DFT results

* CuAl2 (No. 140), Ti-F pair (Ti on Al's site and interstitial F), θ phase structure, 96-site supercell, 1.90 Å apart, sharing no host neighbours, F beside 1 Al: RPBE on rescaled r2SCAN geometries (remark: not checked against measurements; the interaction reaches far, so further shells and periodic images may matter) binding energy (positive if they attract) -0.296 eV
* YMgZn (P-62m), r2SCAN structure: r2SCAN mean Fermi velocity 4.11 ×10⁵ m/s
* gas-phase ligand exchange Pt(MeCp)(CH3)3 + Si2H6 → PtH(MeCp)(CH3)2 + CH3SiH2SiH3: transition-state theory with Eckart tunneling on r2SCAN-D4//ωB97X-D3(BJ) (remark: not checked against measurements; part of the path wasn't followed, so the barrier may be higher) log10 of the rate constant in cm³ molecule⁻¹ s⁻¹ (100 °C, high-pressure limit) -30.9, log10 of the rate constant in cm³ molecule⁻¹ s⁻¹ (200 °C, high-pressure limit) -27.6, log10 of the rate constant in cm³ molecule⁻¹ s⁻¹ (300 °C, high-pressure limit) -25.4, log10 of the rate constant in cm³ molecule⁻¹ s⁻¹ (400 °C, high-pressure limit) -23.8
* amorphous In-Ga-Zn-O (In:Ga:Zn = 3:2:1), In atom (bonded to 6 O; 3.69 Å from the defect) at an O vacancy holding two H (charge +2; as one H on metal and a hydroxyl; the missing O was bonded to 2 In and 1 Zn; nearest metals In at 1.9 Å, Zn at 2.3 Å, In at 2.6 Å, Ga at 2.9 Å and Ga at 3.3 Å): LAK on r2SCAN geometries (remark: such values missed their lab check, which had only other elements; a learned potential made the glass) quadrupole coupling C_Q of ¹¹⁵In -154 MHz
* bare Si(100) in the p(2×2) buckled-dimer reconstruction, surface Si atom (bonded to 3 Si, and to Br of the adsorbate; 0.3 Å below the adsorbate-free surface's top heavy atom) beside reacted HBr (split into Br (on Si) and H (on Si)), coverage = 0.85/nm2: r2SCAN ΔSCF on r2SCAN+rVV10 geometries (remark: its lab check passed, but had no case like this; other products may be lower) core-level Si 2p3/2 binding energy (from the vacuum level of the adsorbate-free surface, calibrated to one measured line) 104.97 eV, core-level Si 2p3/2 binding-energy shift (relative to the substrate's own line) 0.72 eV, initial-state part of the Si 2p3/2 shift (relative to the substrate's own line) 0.54 eV, final-state (screening) part of the Si 2p3/2 shift (relative to the substrate's own line) 0.18 eV
* ordered Hf0.5Zr0.5O2 (No. 7), O vacancy complexed with an Al dopant on a Hf site, polar orthorhombic phase, Hf and Zr in alternate (001) planes, charge +2, spin 1/2, on the O site with 2 Hf and 2 Zr at a mean 2.19 Å, about C1 symmetry, nucleus: O with 1 Al at 1.94 Å, 1 Zr at 2.36 Å and 1 Hf at 2.50 Å, with the most spin: HSE06 principal ¹⁷O hyperfine value (smallest in size) 68.5 MHz, principal ¹⁷O hyperfine value (middle in size) 69.3 MHz, principal ¹⁷O hyperfine value (largest in size) -280 MHz, core-polarization part of the isotropic ¹⁷O hyperfine coupling 100 MHz
* gas-phase reaction SbH2(NEtMe) → SbH2(NHMe) + C2H4: r2SCAN-D4//PBE0-D3(BJ) (remark: not checked against measurements) activation enthalpy at 298 K (one step) 240.7 kJ/mol
* ligand-exchange equilibrium [As(OH)3] + C2H4O2 ⇌ [As(C2H3O2)(OH)2] + H2O in water, ligand, in any protonation state: acetate: ωB97M-V/SMD//B3LYP-D4 with 12 explicit outer waters (remark: not checked against measurements, and ωB97M-V/SMD's mean absolute error on binding constants is 1.8 log units; a structure keeps a stray imaginary mode) log10 of the equilibrium constant at 25 °C -0.6, standard Gibbs energy of reaction at 25 °C 3.4 kJ/mol
* cubic In2O3, In vacancy, charge +2, spin 3/2, on the In site with 6 O at a mean 2.19 Å, about C2 symmetry, nucleus: In with 6 O at 2.10 to 2.27 Å, 2.27 Å from the atom with the most spin, mean of 2 alike: DD-PBE0 on HSE06 geometries (remark: a lower, rearranged state exists; the state is in doubt; the ground state is unsure; the isotropic part lacks core polarization) isotropic ¹¹⁵In hyperfine coupling a -29.9 MHz, axial ¹¹⁵In hyperfine coupling b (A∥ = a + 2b) -0.43 MHz
* beta-Ga2O3 (C2/m), C on O's site next to Zn on Ga's site, charge +3, at a 4-fold site of Ga and a 3-fold site of O, C1 symmetry, local vibrational mode: the 3rd highest of 3, mostly of atoms other than the defect's C: PBEsol at r2SCAN's lattice (remark: its lab check passed, but had no case like this) harmonic wavenumber 1048 cm-1
* alpha-Al2O3 (No. 167), W interstitial defect, charge +1, spin 1/2, about Ci symmetry, nucleus: W with 6 O at 2.13 to 2.15 Å and 2 Al at 2.28 Å, part of the defect and with the most spin: PBEsol on HSE06 geometries (remark: transition-metal guests' couplings missed their lab check; much of the isotropic part may be the PAW potential's error; the PAW potential made test molecules' isotropic parts too large; the orbital term is left out, and may be large; the isotropic part lacks core polarization) isotropic ¹⁸³W hyperfine coupling a -126 MHz
* AlN(0001), with NH2 on three in four of the top Al atoms and NH3 on the rest, band of the symmetric N-H stretch of weakly hydrogen-bonded NH2 bonded to Al (6 modes per cell), 1.0 nm² cell: rev-vdW-DF2 (remark: the slab has an unscreened polarization field) mean length of the stretching bonds 1.021 Å
* Ta (Im-3m), free-standing 1.15 nm thick (111) film, 12 atomic layers, 300 K, current along [10-1]: RPBE on rescaled r2SCAN geometries (remark: not checked against measurements; functionals differ widely on its moments) ballistic conductance per width 8.27 G₀/nm, ballistic conductance per cross-sectional area 0.554 ×10¹⁵ S/m², ratio to the bulk's ballistic conductance per area 0.329, ratio to the bulk's conductivity (at the same constant relaxation time) 0.121
* amorphous form of InGaZnO4, O atom (neighbours Ga at 1.98 Å (which has 5 O), Zn at 2.01 Å (4 O), In at 2.11 Å (5 O), In at 2.53 Å (6 O); 2.36 Å from the defect) at interstitial H (charge 0; as H on metal; nearest metals Zn at 1.7 Å, Ga at 2.4 Å, In at 2.7 Å, Zn at 2.8 Å and Ga at 2.9 Å): HSE06 on r2SCAN geometries (remark: a learned potential made the glass; the structure isn't a minimum in HSE06; this form is never the stable one in HSE06) net s spin on the atom (in its PAW sphere) 0.008 electrons, net p spin on the atom (in its PAW sphere) 0.145 electrons
* aqueous equilibrium [LaF4(H2O)3]⁻ + F⁻ ⇌ [LaF5]²⁻ + 3 H2O: PBE0-D3(BJ)/SMD//B3LYP-D4 with no outer waters (remark: the same calculation in ωB97M-V/SMD missed its lab check; the method's mean absolute error on like measurements is 8.8 log units) log10 of the binding constant at 25 °C 11.3
* amorphous In-Ga-Zn-O (In:Ga:Zn = 1:3:2), metal with a share of the trapped electrons at interstitial H (charge -1; with two electrons trapped on metals): r2SCAN ΔSCF (remark: not checked against measurements; a learned potential made the glass; some sites include a lasting rearrangement of the glass; most sites are probably less stable than at charge +1) scatter (1σ) of the core-level Ga 2p binding-energy shift (over 15 sites where that is Ga) 0.28 eV, scatter (1σ) of the core-level Zn 2p binding-energy shift (over 4 sites where that is Zn) 0.27 eV
* Re (No. 194), Mo on Re's site at the I2 stacking fault on (0001): r2SCAN (remark: not checked against measurements) segregation energy (on the site nearest the fault plane, negative if bound) -0.226 eV
* gas-phase reaction ZnMe(NHiPr) → ZnHMe + HN=CMe2: transition-state theory on CCSD(T)//PBE0-D3(BJ) (remark: not checked against measurements) log10 of the high-pressure rate constant in s⁻¹ (200 °C) -5.1, log10 of the high-pressure rate constant in s⁻¹ (300 °C) -2.0, log10 of the high-pressure rate constant in s⁻¹ (400 °C) 0.2
* pyridine adsorbed on hydroxylated monoclinic HfO2(-111), with 2.3 terminal OH and 2.3 bridging OH per nm², adsorbed as the whole molecule, 0.76 per square nanometre: RPA@PBEsol//r2SCAN+rVV10 (remark: not checked against measurements) adsorption energy (negative if bound) -1.35 eV
* amorphous In-Ga-Zn oxide (In:Ga:Zn = 4:2:3), O atom (neighbours Zn at 1.93 Å (which has 4 O), Zn at 1.99 Å (4 O), Zn at 2.00 Å (4 O), In at 2.14 Å (5 O); 2.71 Å from the defect) at interstitial H (charge -1; as H on metal; nearest metals Zn at 1.8 Å, In at 1.9 Å, Zn at 3.0 Å, Zn at 3.1 Å and In at 3.2 Å): HSE06 ΔSCF on r2SCAN geometries (remark: not checked against measurements; a learned potential made the glass; usually not the lowest form at this charge; without the cell's charged background, about 0.2 eV higher per unit of positive charge) core-level O 1s binding-energy shift (relative to its element's mean in the defect-free film) -0.07 eV
* reaction Ru(chd)* + O* → Ru* + cyclo[CH(O)CH2CH2CHCHCH]* on Ru(10-15), chd: 1,3-cyclohexadiene: harmonic transition-state theory on RPBE//rev-vdW-DF2 (remark: the barrier may be too low, as DFT didn't follow the whole path; the barrier may be far too high, as the path may not begin at the reactant's lowest pose; only an estimate, as no saddle converged) log10 of the forward rate constant in s⁻¹ (200 °C, per site at unit coverages) -4.6, log10 of the forward rate constant in s⁻¹ (300 °C, per site at unit coverages) -1.5, log10 of the forward rate constant in s⁻¹ (400 °C, per site at unit coverages) 0.6, log10 of the backward rate constant in s⁻¹ (300 °C, per site at unit coverages) 13.1
* 1,3-dimethylimidazol-2-ylidene adsorbed on bare Cu(111), adsorbed as the whole molecule, 1.14 per square nanometre: r2SCAN+rVV10 shortest bond from adsorbate C to surface Cu 1.98 Å, largest change in C-H bond length on adsorption 0.011 Å
* OH-covered Cu2O(100) (5.6 bridging OH per nm²), a model for native Cu oxide, reaction Ru(EtCp)(dmpd) → C14H19Ru* + H* (by C-H scission; Ru(EtCp)(dmpd) = (2,4-dimethylpentadienyl)(ethylcyclopentadienyl)ruthenium), A = 1.43 nm², P = 10 Pa: transition-state theory on r2SCAN+rVV10 (remark: this method missed its lab check on sticking probabilities; a by-product's leaving isn't counted; crowded by its periodic images; the product can fall back, so it assumes a further step that takes 1 s; with estimated vibrations) log10 of the net rate per site in s⁻¹, ignoring competing reactions (150 °C) -14.4, log10 of the net rate per site in s⁻¹, ignoring competing reactions (250 °C) -14.4, log10 of the net rate per site in s⁻¹, ignoring competing reactions (350 °C) -14.5, log10 of the net rate per site in s⁻¹, ignoring competing reactions (450 °C) -14.5
* amorphous In-Ga-Zn-O (In:Ga:Zn = 1:2:1), O atom (neighbours Ga at 1.84 Å (which has 4 O), Ga at 1.89 Å (3 O), Zn at 2.02 Å (4 O); 2.66 Å from the defect) at an O vacancy (charge +1; the missing O was bonded to 1 In and 2 Ga; nearest metals Ga at 1.6 Å, Ga at 2.8 Å, In at 2.8 Å, In at 2.9 Å and Zn at 3.2 Å): LAK on r2SCAN geometries (remark: not checked against measurements; a learned potential made the glass; this form is never the stable one in HSE06) isotropic ¹⁷O hyperfine coupling -69.5 MHz, principal ¹⁷O hyperfine value (smallest in size) -57.6 MHz, principal ¹⁷O hyperfine value (middle in size) -57.6 MHz, principal ¹⁷O hyperfine value (largest in size) -93.2 MHz
* gaseous HfCp2Me, name: bis(cyclopentadienyl)(methyl)hafnium: ωB97M-V//ωB97X-D3(BJ) Hf 5d share of the orbital emptied by vertical ionization 69 %, Hf 6s share of the orbital emptied by vertical ionization 14 %, C 2p share of the orbital emptied by vertical ionization 12 %, share of the orbital emptied by vertical ionization that lies outside the free atoms' occupied shells 4 %, root-mean-square radius of the orbital emptied by vertical ionization 1.8 Å
* Si–O bond cleavage in SiO* to form Si* and O* on Si-terminated IrSi(011) (axis convention b < a < c): r2SCAN+rVV10//rev-vdW-DF2 (remark: the same calculation in rev-vdW-DF2 missed its lab check) activation barrier from the adsorbed reactant 1.62 eV, energy of the transition state relative to the gas-phase reactant -2.05 eV
* MoOBr4 adsorbed on Mo(110): r2SCAN+rVV10//rev-vdW-DF2 (remark: the same calculation in rev-vdW-DF2 missed its lab check; some starts fell apart, so it may be short-lived) adsorption energy (negative if bound) -7.23 eV, formation energy (against Mo(s), HBr(g), H2O(g) and H2(g)) -8.19 eV
* the reaction SiF2I* → SiFI* + F* on Si-terminated CoSi2(111): rev-vdW-DF2 (remark: not checked against measurements) reaction energy (each species adsorbed separately) 0.37 eV
* the gas-phase reaction SnMe3(NHtBu) → SnMe3 + NHtBu: r2SCAN-D4//PBE0-D3(BJ) (remark: not checked against measurements) bond dissociation enthalpy at 298 K 271.8 kJ/mol
* α-cristobalite SiO2(101) slab with single (Q3) silanols at a coverage of 4.9 nm⁻², surface O atom (bonded to Si, and to Hf of the adsorbate; 0.2 Å above the adsorbate-free surface's top heavy atom) beside reacted Hf(NEt2)4 (turned into C16H41HfN4 (with H from the slab, on O)), coverage = 0.61/nm2: r2SCAN on r2SCAN+rVV10 geometries (remark: other products may be lower) Bader charge of O (ground state) -1.53 e, Bader charge of O (with the core hole, counting its charge) -0.86 e
* gas-phase reaction ZnI2 + HF → ZnFI + HI: transition-state theory on CCSD(T)//PBE0-D3(BJ) (remark: not checked against measurements; the saddle lies below the separated products; the barrier from the reactants' complex may be much higher) log10 of the rate per molecule in s⁻¹ under 100 Pa of the co-reactant (200 °C) -2.8, log10 of the rate per molecule in s⁻¹ under 100 Pa of the co-reactant (300 °C) -1.5, log10 of the rate per molecule in s⁻¹ under 100 Pa of the co-reactant (400 °C) -0.6
* amorphous In-Ga-Zn oxide (In:Ga:Zn = 1:4:1), O atom (bonded to 3 Ga; 3.18 Å from the defect) at interstitial H (charge +1; as a hydroxyl; nearest metals Ga at 2.5 Å, Ga at 2.5 Å, Ga at 2.7 Å, Ga at 2.7 Å and Ga at 2.8 Å): HSE06 on r2SCAN geometries (remark: such values missed their lab check; a learned potential made the glass) quadrupole coupling C_Q of ¹⁷O 6.05 MHz